DFT results

r²SCAN+rVV10 run on tetragonal SrBaOTe [P4/nmm] finished: VB1–VB2 splitting = 0.05 eV
r2SCAN run on rhombohedral Pd6La2BAs [R-3m] finished: cell volume per atom = 18.5 Å³/atom
r2SCAN run on YCo2Ga5 [Immm] (remark: metallic, and in good metals electrons carry most of the heat) finished: K/G = 2.35, v_l = 4.79 km/s, transverse sound velocity = 2.49 km/s, average acoustic velocity = 2.79 km/s, Debye temperature T_D = 330 K, κ_ph,min = 0.86 W/m-K
r²SCAN+rVV10 run on triclinic C7H7NO5U [P-1] finished: stiffness matrix element C24 = 3.5 GPa, stiffness matrix element C25 = 0.8 GPa, stiffness matrix element C26 = -0.3 GPa, stiffness matrix element C34 = 1.0 GPa, stiffness matrix element C35 = -3.0 GPa, stiffness matrix element C36 = 1.2 GPa
HSE06 run on Rb2NaFeF6 [Fm-3m] finished: max abs(m) in Fe atomic spheres = 4.13 μ_B
r2SCAN run on tetragonal AlIr3Ca2Si4 [P-4m2] finished: R at λ = 450 nm = 40 %, R at λ = 550 nm = 55 %, R at λ = 633 nm = 65 %, R at λ = 650 nm = 66 %
r2SCAN run on tetragonal Zn4CuNi2 [I4/mmm] finished: R at λ = 450 nm = 53 %, R at λ = 550 nm = 57 %, R at λ = 633 nm = 61 %, R at λ = 650 nm = 61 %
r²SCAN+rVV10 run on monoclinic Cs6HBr2Cl3 [C2/m] finished: electron effective mass = 0.82 m₀
r2SCAN run on tetragonal Sn3InAg4Ca2 [P-4m2] finished: cell volume per atom = 24.1 Å³/atom
r2SCAN run on SrPd2Si2 [Fddd] finished: interband contribution to ε_2 at 0.5 eV = 87, interband contribution to ε_2 at 0.75 eV = 48, interband contribution to ε_2 at 1 eV = 29, interband contribution to ε_2 at 1.25 eV = 21, interband contribution to ε_2 at 1.5 eV = 15, interband contribution to ε_2 at 2 eV = 7.6
r2SCAN run on hexagonal AlAu2Sc [P63/mmc] finished: CIELAB lightness L* = 72, CIELAB red-green coordinate a* = 2, b* value = -4, CIELAB chroma C* = 5
r²SCAN+rVV10 shifted to the HSE06 gap run on C20H24N2O6 [P-1] finished: RI at 589 nm (vibration direction 29° from b) = 1.52, refractive index at 32° from [001] at a wavelength of 589 nm = 1.87, real part of the refractive index at 589 nm with the electric field 51° off the a axis = 2.61
r²SCAN+U run on UGeO4 [I41/amd] finished: electron effective mass = 7.10 m₀
r²SCAN+rVV10 run on triclinic C18H16N2 [P-1] finished: stiffness matrix element C11 = 23.7 GPa, stiffness matrix element C12 = 4.6 GPa, stiffness matrix element C13 = 14.5 GPa, stiffness matrix element C22 = 25.9 GPa, stiffness matrix element C23 = 9.7 GPa, stiffness matrix element C33 = 24.3 GPa
r²SCAN+rVV10 run on TcCl3 [R-3m] finished: electron effective mass along [001] = 43 m₀
r2SCAN run on tetragonal PdZrHf [P4/mmm] finished: Re ε_r at 633 nm wavelength = -1.8, ε_2 at 633 nm = 32
r²SCAN+U run on tetragonal WCs2OF5 [I4mm] finished: oxygen electric field gradient (V_zz) = -5.43 ×10²¹ V/m², asymmetry parameter η of the O EFG tensor = 0.00, magnitude of e²qQ/h at the O site = 3.36 MHz, position of the highest-frequency peak in the oxygen NQR spectrum = 1.01 MHz
r2SCAN run on orthorhombic NiMoB [Pnma] finished: Re ε_r at 633 nm wavelength = 6.6, ε_2 at 633 nm = 31
r2SCAN run on orthorhombic SrAlO4B [Pccn] finished: K/G = 3.12, v_l = 5.48 km/s, transverse sound velocity = 2.60 km/s, average acoustic velocity = 2.92 km/s, Debye temperature T_D = 369 K, κ_ph,min = 1.1 W/m-K
r2SCAN run on trigonal CuRh2Mg6 [P-3m1] finished: formation energy per atom = -0.27 eV per atom
r2SCAN run on monoclinic FeCe2O2S2 [C2/m] finished: E_hull = 83 meV atom⁻¹, cohesive energy E_c = 5.97 eV per atom, volumetric mass density = 5.70 g/cm³
r2SCAN run on cubic Pd12La4Ge [Im-3m] finished: stiffness matrix element C11 = 165 GPa, stiffness matrix element C12 = 102 GPa, stiffness matrix element C44 = 20.2 GPa
r2SCAN run on triclinic IrRhSe6 [P-1] finished: interband threshold energy E_ib = 0.35 eV, solar absorptivity of the opaque material = 53 %, luminous transmittance T_lum for a 10 nm thin film = 23 %, spectral width of the hyperbolic regime = 0.00 eV, average interband dielectric loss factor ε″ over the 800–2500 nm band = 10
r2SCAN run on LaNiSnSi [Cmcm] finished: total DOS at the Fermi energy calculated with SOC = 0.41 per eV per atom
r²SCAN+rVV10 run on AgSn2Te4 [R-3m] finished: density of states at the Fermi level = 0.31 per eV per atom
r²SCAN+rVV10 run on triclinic C10H12O2 [P-1] finished: mean atoms-in-molecules (AIM) basin volume for C = 10.4 Å^3, mean atoms-in-molecules (AIM) basin volume for H = 5.8 Å^3, mean atoms-in-molecules (AIM) basin volume for O = 15.3 Å^3
r2SCAN run on monoclinic Sn2GaNa5 [P21/m] finished: 4s-projected electron count per Ga site in the occupied bands = 1.3, barycentre of the filled part of the Ga 4s band referenced to the valence band edge E_v = -6.41 eV, 4p-projected electron count per Ga site in the occupied bands = 2.3, barycentre of the filled part of the Ga 4p band referenced to the valence band edge E_v = -2.47 eV, 5s-projected electron count per Sn site in the occupied bands = 1.5, barycentre of the filled part of the Sn 5s band referenced to the valence band edge E_v = -6.71 eV
r2SCAN run on trigonal Zn2Pd2Ca3P4 [P-3m1] finished: calculated electronic band gap = 0.00 eV
HSE06 run on orthorhombic Am4O3Br4 [Pmm2] finished: calculated energy gap for one spin direction = 4.47 eV
HSE06 run on C7H18Br2N4OPdS [P-1] finished: calculated E_g (direct) = 4.18 eV, calculated E_g^SOC = 4.16 eV
r2SCAN run on orthorhombic MgScY14 [Amm2] finished: cell volume per atom = 32.4 Å³/atom
r2SCAN run on Mn5GaSe8 [F-43m] finished: Ga magnetic moment = 0.06 μ_B